GaGeAt (Cmcm, No. 63)
functional: HSE06 hybrid DFT
calculated minimum direct band gap: 0.37 eV
calculated E_gap with SO coupling: 0.18 eV
calculated minimum vertical band gap in the presence of SOC: 0.18 eV

K2AsOF5 (I4mm, No. 107)
functional: HSE06 hybrid DFT
calculated minimum direct band gap: 5.58 eV
calculated E_gap with SO coupling: 5.58 eV